Computed values

Calculations on the reaction HfCp(OMe)3 → Hf(C5H5)(OMe)2* + OMe* (HfCp(OMe)3 = (cyclopentadienyl)trimethoxohafnium) at a full inhibitor layer of bis(dimethylamino)dimethylsilane (bound by SiMe2(NMe2)2 → SiC4H12N* + C2H6N*; 1.3 per nm²) on bare W(110) (1.48 nm² cell) with r²SCAN+rVV10 (remark: not checked against measurements; a spectator ligand has slipped on or left its metal; an unconfirmed saddle; the inhibitors move aside, over an unknown barrier) yield a transition-state energy (relative to the separated reactants) of 1.30 eV, an activation barrier (from the adsorbed state) of 1.95 eV and a shift of the transition-state energy by the inhibitor (inhibited less uninhibited surface, each at its best site) of 4.60 eV.
With r²SCAN+rVV10, we obtain for the reaction [C6H6N]* + MoOF4 → F* + [C6H6N]MoOF3* at a full inhibitor layer of aniline (bound by aniline → C6H6N* + ½ H2; 4.5 per nm²) on TiN(100) (clean surface) (1.78 nm² cell) (remark: not checked against measurements; from a constrained structure, not a true saddle; the top may be a constrained point on the way into the layer) a transition-state energy (relative to the separated reactants) of 0.52 eV.
Calculations on the reaction Si-C + H2O → Si-OH + H-C of one molecule with one Si-C bond in organosilicate glass (SiCOH) with CH2 as a quarter of its bridges (modelled as Si32C16O48H32) (at one 1.87 Å bond picked as typical, with the attacked Si bonded to 2 O and 2 C, and the leaving C to 2 H and 2 Si at angles of 108°, 108° and 120° to the bond) with rev-vdW-DF2 on r²SCAN+rVV10 geometries (remark: barely checked against measurements; the glass is a bond-switching model; probably about 0.2 eV too low, to judge by coupled cluster on molecules) yield a transition-state energy (relative to the free gas and the empty glass) of 1.78 eV and an activation barrier (from the molecule's lowest state beside the bond) of 2.13 eV.
With optB88-vdW//r²SCAN+rVV10, we obtain for the reaction Ta(NMe2)5 → C10H29N5Ta* + H* (by C-H scission; Ta(NMe2)5 = pentakis(dimethylamido)tantalum) at a full inhibitor layer of acetylacetone (enol) (bound by Hacac → C5H7O2* + ½ H2; 2.5 per nm²), less one molecule per cell, on bare Ru(0001) surface (1.57 nm² cell) (remark: not checked against measurements) a transition-state energy (relative to the separated reactants) of -0.27 eV, an activation barrier (from the adsorbed state) of 1.00 eV and a shift of the transition-state energy by the inhibitor (inhibited less uninhibited surface, each at its best site) of 1.04 eV.
With rev-vdW-DF2//r²SCAN+rVV10, we obtain for the reaction Mo(CO)6 → Mo(CO)5* + CO at a full inhibitor layer of CF3COOH (bound by CF3COOH + OH* → C2O2F3* + H2O; 3.4 per nm²), less one molecule per cell, on amorphous SiO$_2$ with 4.1×10¹⁴ OH/cm² (1.45 nm² cell) (remark: not checked against measurements; one patch of a glass that a learned potential made; the slab has a lower form) a transition-state energy (relative to the separated reactants) of 0.98 eV, an activation barrier (from the adsorbed state) of 1.47 eV, a shift of the transition-state energy by the inhibitor (inhibited less uninhibited surface, each at its best site) of 0.45 eV, a reaction energy (from the separated reactants to the adsorbed products) of 0.62 eV and a reaction energy (from the separated reactants to the separated products) of 0.81 eV.
Calculations on the reaction [C2H3O2]* + Mo(C6H6)2 → [C2H3O2]Mo(C6H6)* + C6H6 at a full inhibitor layer of acetic acid (bound by AcOH + OH* → C2H3O2* + H2O; 5.4 per nm²), less one molecule per cell, on amorphous Al$_2$O$_3$ with 7.2×10¹⁴ OH/cm² (1.11 nm² cell) with rev-vdW-DF2//r²SCAN+rVV10 (remark: not checked against measurements; a lower path may exist; a structure isn't fully relaxed; from a constrained structure, not a true saddle; one patch of a glass that a learned potential made; the constraint may raise the top; the reference layer relaxed to a lower form; the slab has a lower form; the true top may be higher) yield a transition-state energy (relative to the separated reactants) of 1.72 eV.
With rev-vdW-DF2//r²SCAN+rVV10, we obtain for the reaction Ta(NMe2)5 → C10H29N5Ta* + H* (by C-H scission; Ta(NMe2)5 = pentakis(dimethylamido)tantalum) at a full inhibitor layer of acetylacetone (enol) (bound by Hacac → C5H7O2* + ½ H2; 2.7 per nm²) on bare Cu(111) surface (1.48 nm² cell) (remark: not checked against measurements; an unconfirmed saddle; the inhibitors move aside, over an unknown barrier) a transition-state energy (relative to the separated reactants) of 0.97 eV, an activation barrier (from the adsorbed state) of 1.54 eV and a shift of the transition-state energy by the inhibitor (inhibited less uninhibited surface, each at its best site) of 1.31 eV.
Calculations on the reaction Ru(tmm)(CO)3 → Ru(tmm)(CO)2* + CO (Ru(tmm)(CO)3 = tricarbonyl(trimethylenemethane)ruthenium) at a full inhibitor layer of (dimethylamino)trimethylsilane (bound by SiMe3(NMe2) + H* → SiC3H9* + C2H7N; 2.5 per nm²) on amorphous Si$_2$N$_2$O surface model with NH$_2$, OH and NH groups at respective areal densities of 1.7, 3.4 and 3.4 nm⁻² (1.18 nm² cell) with r²SCAN+rVV10 (remark: not checked against measurements; a spectator ligand has slipped on or left its metal; from a constrained structure, not a true saddle; its edge-sharing tetrahedra may be unusually reactive; one patch of a glass that a learned potential made; the slab has a lower form) yield a transition-state energy (relative to the separated reactants) of 2.32 eV, an activation barrier (from the adsorbed state) of 2.81 eV and a shift of the transition-state energy by the inhibitor (inhibited less uninhibited surface, each at its best site) of 1.37 eV.
Calculations on the reaction Hf(NMe2)4 → Hf(NMe2)3* + NMe2* (Hf(NMe2)4 = tetrakis(dimethylamido)hafnium) at a full inhibitor layer of acetylacetone (enol) (bound by Hacac → C5H7O2* + ½ H2; 2.7 per nm²) on bare Co(0001) (1.47 nm² cell) with optB88-vdW//r²SCAN+rVV10 (remark: not checked against measurements; a structure isn't fully relaxed; from a constrained structure, not a true saddle) yield a transition-state energy (relative to the separated reactants) of 2.70 eV and an activation barrier (from the adsorbed state) of 3.60 eV.
Calculations on the reaction Si-CH3 + HCl → Si-Cl + CH4 of one molecule with one Si-CH3 bond in non-crystalline SiCN hydrogenated to 39 at.% H (cell formula Si$_{36}$N$_{22}$C$_{28}$H$_{54}$) (at one 1.87 Å bond picked for a low transition state and for a low product, with the attacked Si bonded to 2 N and 2 C, and the leaving C to 3 H and 1 Si at angles of 110°, 111° and 113° to the bond) with r²SCAN+rVV10 (remark: barely checked against measurements; the glass is a bond-switching model; probably about 0.2 eV too low, to judge by coupled cluster on molecules; the highest of 2 saddles) yield a transition-state energy (relative to the free gas and the empty glass) of 0.76 eV and an activation barrier (from the molecule's lowest state beside the bond) of 0.72 eV.
Calculations on the reaction [C11H19O2]* + Ru(EtCp)2 → EtCp* + [C11H19O2]Ru(EtCp) (Ru(EtCp)2 = bis(ethylcyclopentadienyl)ruthenium) at a full inhibitor layer of 2,2,6,6-tetramethyl-3,5-heptanedione (enol) (bound by Hthd + NH2* → C11H19O2* + NH3; 1.7 per nm²) on amorphous Si$_3$N$_4$, surface groups: 4.3 NH$_2$/nm² + 4.3 NH/nm² (1.16 nm² cell) with HSE06-D3(BJ)//r²SCAN+rVV10 (remark: not checked against measurements; from a constrained structure, not a true saddle; its edge-sharing tetrahedra may be unusually reactive; one patch of a glass that a learned potential made; the slab has a lower form) yield a transition-state energy (relative to the separated reactants) of 10.16 eV and an activation barrier (from the adsorbed state) of 10.97 eV.
Calculations on the reaction O-H* + Ru(tmm)(CO)3 → O-Ru(CO)3(tmm·H)* (Ru(tmm)(CO)3 = tricarbonyl(trimethylenemethane)ruthenium) at a full inhibitor layer of aniline (bound by aniline + OH* → C6H6N* + H2O; 4.2 per nm²) on amorphous HfO$_2$ with 6.7×10¹⁴ OH/cm² (1.19 nm² cell) with HSE06-D3(BJ)//r²SCAN+rVV10 (remark: not checked against measurements; from a constrained structure, not a true saddle; one patch of a glass that a learned potential made) yield a transition-state energy (relative to the separated reactants) of 4.46 eV, an activation barrier (from the adsorbed state) of 5.00 eV and a shift of the transition-state energy by the inhibitor (inhibited less uninhibited surface, each at its best site) of 4.07 eV.
Calculations on the reaction Si-O + H2O → Si-OH + H-O of one molecule with one Si-O bond in amorphous Zn2SiO4 (at one 1.62 Å bond picked for a low transition state, with the attacked Si bonded to 4 O, and the leaving O to 1 Si and 2 Zn at angles of 95° and 142° to the bond) with r²SCAN on r²SCAN+rVV10 geometries (remark: barely checked against measurements; a learned potential made the glass; other bonds change too; probably about 0.2 eV too low, to judge by coupled cluster on molecules; the search is unsure in glasses with a metal; the attacked bond doesn't fully break; includes a lasting rearrangement of the glass) yield a transition-state energy (relative to the free gas and the empty glass) of 0.01 eV.
With ωB97M-V//r²SCAN+rVV10, we obtain for the reaction O-H* + Ru(tmm)(CO)3 → O-Ru(CO)3(tmm·H)* (Ru(tmm)(CO)3 = tricarbonyl(trimethylenemethane)ruthenium) at a full inhibitor layer of 3-hexyne (bound by hexyne + H* → C6H11*; 2.7 per nm²), less one molecule per cell, on amorphous TiO2 with 4.1 OH per nm² (1.46 nm² cell) (remark: not checked against measurements; its electronic state is in doubt; one patch of a glass that a learned potential made) a transition-state energy (relative to the separated reactants) of 0.67 eV and an activation barrier (from the adsorbed state) of 1.45 eV.
With r²SCAN+rVV10, we obtain for the reaction H2O(g) → OH* + H* (dissociative adsorption; OH goes to the Si atom and H to the Ge atom) at neighbouring atoms of two dimers in one row (bare Si and bare Ge) on unpassivated, adsorbate-free Si(001) surface, 2×1 (2.36 nm² cell) (remark: this method missed its lab check on barriers; the path was followed in a higher electronic state) a transition-state energy (relative to the separated reactants) of -0.47 eV and a reverse barrier of 1.69 eV.
With PBE0-D3(BJ) on r²SCAN+rVV10 geometries, we obtain for the reaction Se-Se + HF → Se-F + H-Se of one molecule with one Se-Se bond in amorphous GeSe$_2$ network (at one 2.41 Å bond picked for a low transition state and for a low product, with the attacked Se bonded to 1 Ge and 1 Se, and the leaving Se to 1 Ge and 1 Se at an angle of 86° to the bond) (remark: barely checked against measurements; a learned potential made the glass; probably about 0.2 eV too low, to judge by coupled cluster on molecules) a transition-state energy (relative to the free gas and the empty glass) of 1.11 eV and an activation barrier (from the molecule's lowest state beside the bond) of 1.60 eV.